Computed values

At the DFT-HSE06 level, alpha-CsCrCl3 (P63/mmc) (spins ferromagnetic) shows a maximum spin magnetic moment on a single atom of 3.806 μ_B. When CsCrCl3 (phase not stated) is measured, the ordered moment is 3.2 μB (for Cr, neutron diffraction).

At the DFT-r2SCAN level, tetragonal Zr2CN (P4/mmm, tetragonal) (-1.5% [001] uniaxial strain) shows an average DOS within approximately ±0.2 eV of the Fermi level of 0.234 states/eV per atom, a ⟨v_F⟩ of 8.538 10⁵ m/s, an elastic strain energy of 4.385 meV/atom and a uniaxial normal stress (compression negative) of -7.713 GPa.

At the DFT-PBE level, Pb2Zr2P3Cl3 (P-6m2) (on the lattice of Pb2Ti2P3Cl3) shows a mean nearest-neighbour distance of 2.665 Å and an average distance from the Zr site to its 7 nearest neighbors of 2.630 Å.

According to PET-OMat-S (machine-learned potential), monoclinic In6Al2N7Sb (Cm, monoclinic) (remark: without LO-TO splitting) has an ω_max(Γ) of 695 cm-1.